DFT results

[PET-OMat-S (machine-learned potential)] L12 Co3Ta, point defect Ag_Co, sublattice concentration 1/24: substitution energy = 1.54 eV
[SevenNet-0 (machine-learned potential)] tetragonal Tl5Te3 (space group #140), point defect S_Te (10-fold site), sublattice concentration 1/12: substitution energy = 0.01 eV
[DFT (PBEsol)] cubic ZrSr2GeO6 (space group #225), point defect Sb_Ge, sublattice concentration 1/4: substitution energy = 3.72 eV
[r2SCAN+D3(BJ)+SOC] cubic Sn2Ir (space group #225), point defect Sb_Sn, sublattice concentration 1/16: substitution energy = 0.08 eV
[r2SCAN+rVV10] rhombohedral NiBiF6 (space group #148), point defect Cd_Ni, sublattice concentration 1/4 (remark: doubtful: the cells may differ in a second way, such as a distortion that only some of them made, so their differences needn't come from the stated change): substitution energy = -0.17 eV
[r2SCAN+rVV10] triclinic Ru7Ba2O18 (space group #2), point defect Ge_O (site 3 of 9), sublattice concentration 1/18 (remark: doubtful: it includes the strain energy of another functional's geometry): substitution energy = 2.61 eV
[DFT-LDA] Mg2Zn5O7 (space group C2/m), Ag substituting for Zn (site 1 of 3), 1 in 15 (remark: doubtful: it includes the strain energy of another functional's geometry): substitution energy = 3.65 eV
[DFT (PBEsol)] Y4Ni2SnGe4 (space group P-1), As substituting for Ge (8-fold site), 1 in 12: substitution energy = -0.45 eV
[r2SCAN meta-GGA] A15 Cr3Ge, point defect Pt_Ge, sublattice concentration 1/8: substitution energy = 0.52 eV
[r2SCAN meta-GGA] tetragonal MoW2Ta (space group #123), point defect Sc_Ta, sublattice concentration 1/8: substitution energy = 1.19 eV
[r2SCAN meta-GGA] tetragonal Zn5NiPd (space group #123), point defect Pt_Ni, sublattice concentration 1/4 (remark: doubtful): substitution energy = -0.95 eV
[vdW-DF2] Pt3SeS5, point defect Al_Pt (next to 6 S) in a sheet, sublattice concentration 1/9 (remark: doubtful: it includes the strain energy of another functional's geometry): substitution energy = -1.44 eV
[DFT (PBEsol)] Mn3Ir5 (space group Cmmm), Cu substituting for Mn (next to 10 Ir and 2 Mn), 1 in 12 (remark: doubtful: the cells may be in different spin or electronic states, so their differences needn't come from the stated change): substitution energy = 2.25 eV
[HSE06 hybrid DFT] In3Al4As5Sb2 (space group Cm), Cd substituting for In (site 2 of 3), 1 in 9 (remark: doubtful: it includes the strain energy of another functional's geometry): substitution energy = 1.07 eV
[MACE-MPA-0 (machine-learned potential)] Cu3Au-type Pt3Ti, point defect Cd_Ti, sublattice concentration 1/8: substitution energy = 1.92 eV
[HSE06 hybrid DFT] trigonal WTa4C2N3 (space group #156), point defect Nb_Ta (site 2 of 4), sublattice concentration 1/16 (remark: doubtful: it includes the strain energy of another functional's geometry): substitution energy = 0.03 eV
[r2SCAN meta-GGA] trigonal GeSi11 (space group #157), point defect Al_Si (site 5 of 5), sublattice concentration 1/66 (remark: doubtful): substitution energy = 0.63 eV
[PET-OMAD-S (machine-learned potential)] hexagonal Ta3S4 (space group #176), point defect Cl_S (6-fold site), sublattice concentration 1/16: substitution energy = 1.73 eV
[DFT (PBEsol)] ScTa2Al4 (space group I4/mmm), Zr substituting for Ta, 1 in 8: substitution energy = 0.02 eV
[HSE06 hybrid DFT] monoclinic Ti6N (space group #12), point defect W_Ti, sublattice concentration 1/24 (remark: doubtful: it includes the strain energy of another functional's geometry): substitution energy = 0.91 eV
[HSE06 hybrid DFT] monoclinic AlWO4 (space group #12), vanadium-for-W substitution, sublattice concentration 1/6: substitution energy = -1.38 eV
[AM05] full-Heusler SnCo2Mn, point defect Na_Sn, sublattice concentration 1/8 (remark: doubtful: it includes the strain energy of another functional's geometry): substitution energy = 3.92 eV
[HSE06 hybrid DFT] trigonal Sn5Ge7Si4 (space group #156), point defect Al_Sn (next to 3 Si and 1 Sn), sublattice concentration 1/15 (remark: doubtful): substitution energy = -0.37 eV
[DFT (PBEsol)] Pt2Te3 (space group C2/m), Ga substituting for Pt (next to 3 Pt and 3 Te), 1 in 12: substitution energy = 0.73 eV
[HSE06 hybrid DFT] hexagonal Au2Pd3Ca (space group #191), point defect La_Ca, sublattice concentration 1/6: substitution energy = -1.36 eV
[vdW-DF3-opt2] trigonal AuSrSi (space group #164), point defect Ba_Sr, sublattice concentration 1/18 (remark: doubtful: it includes the strain energy of another functional's geometry): substitution energy = 0.23 eV
[AM05] tetragonal Zr3HfCN3 (space group #99), point defect W_Zr (next to 6 N), sublattice concentration 1/12 (remark: doubtful: it includes the strain energy of another functional's geometry): substitution energy = 3.95 eV
[DFT (PBEsol)] Zr2ZnGa3 (space group R-3m), Ti substituting for Zr, 1 in 8: substitution energy = 0.62 eV
[HSE06 hybrid DFT] orthorhombic ZnAg2ScF7 (space group #44), point defect In_Zn, sublattice concentration 1/4 (remark: doubtful: it includes the strain energy of another functional's geometry): substitution energy = 1.41 eV
[N12] triclinic Zn5Cd3Te8 (space group #1), point defect Cl_Te (site 7 of 8), sublattice concentration 1/16 (remark: doubtful: it includes the strain energy of another functional's geometry): substitution energy = 0.48 eV
[r2SCAN+D3(BJ)] CrS2 (space group R3m), P substituting for S (site 1 of 2), 1 in 32: substitution energy = 1.60 eV
[HSE06 hybrid DFT] tetragonal Ga2Se2Te (space group #109), point defect Sn_Te, sublattice concentration 1/8 (remark: doubtful: it includes the strain energy of another functional's geometry): substitution energy = 1.87 eV